Calculated properties

crystal, symmetry, theory, calculated E_gap [eV], lab value
Zn₂GeTe₄, I4̄, G0W0 with spin-orbit coupling, 0.9, -
RaPb₇Zr₄Ti₄O₂₄, Fmm2, r²SCANh, 3.3, -
Bi₂In₄S₉, P2₁/m, G0W0 with spin-orbit coupling, 2.3, -
CaIrIn₅, P4/mmm, r2SCAN meta-GGA, 0.0, -
BiAuO₂, Cmcm, HSE06 hybrid DFT, 1.5, -
Mg₂ZnSe₂S, P2₁, HSE06 hybrid DFT, 3.6, -
Li₄F₃, P4/mmm, r2SCAN meta-GGA, 0.0, -
Mg2Hg2CdSe5, I-4m2, DD-r²SCANH with spin-orbit coupling, 1.5, -
W₄Re, Fmmm, r2SCAN meta-GGA, 0.0, -
K₂C₂, I4₁/acd, HSE06 hybrid DFT, 4.5, -
RbAlMo₂O₈, P3̄m1, HSE06 hybrid DFT, 5.4, -
Pt₉Ag₁₇Sn, R3m, r2SCAN meta-GGA, 0.0, -
Cu8HgBe15Ga8Te32, P-4, HSEsol, 1.6, -
Rb2NiAs2, Cmcm, r²SCANh, 1.2, -
CuAl₃P₂Se₂, P4̄m2, an optimally tuned hybrid with spin-orbit coupling, 2.2, -
Cu2CdSiSeS3, Cm, HSE06 hybrid DFT, 2.1, -
SrSnS₃, Pnma, G0W0 with spin-orbit coupling, 1.8, -
La4AuSi5O18, P1, HSE06 hybrid DFT, 2.5, -
HgAu4Ge2S7, Cc, r2SCAN meta-GGA, 1.3, -
γ-Li₂BeSiO₄, -, DD-RSH-CAM, 10.3, -
Zr2GeN, P63/mmc, HSE06 hybrid DFT, 0.0, -
In₁₂V₃WO₂₈, Imm2, HSE06 hybrid DFT, 1.2, -
CuBe₂GaTe₄, I4̄, r²SCAN+rVV10, 1.1, -
ordered Ga₀.₅Al₀.₅N, P3m1, r²SCANh, 4.2, -
ZrSnO3, R-3, HSE06 hybrid DFT, 3.0, -
MgIn₂SiN₄, I4̄2m, HSE06 hybrid DFT, 2.5, -
Ag₂HgGeS₄, Pc, HSE06 hybrid DFT, 1.5, -
La36W5SeO72, P-1, HSE06 hybrid DFT, 4.3, -
Ag₂HgGeSe₃S, Cm, HSE06+D3, 0.8, -
Ca₂₄Ru₅ReO₃₆, P3̄, r2SCAN meta-GGA, 0.1, -
A15 Nb₃Bi, -, HSE06 with spin-orbit coupling, 0.0, "band gap 0 eV (A15, a metal, no gap)"
Ca₂BiO₂(AsO₄), Cmc2₁, DD-r²SCANH with spin-orbit coupling, 5.4, -